CsRb2LuF6 (P2_1); r2SCAN meta-GGA; electronic permittivity 2.08; lowest optical vibration at Γ 33 cm⁻¹; highest vibration at Γ, with the longitudinal shift 478 cm⁻¹
α-KNO3; HSE06 hybrid DFT; computed least direct gap 5.00 eV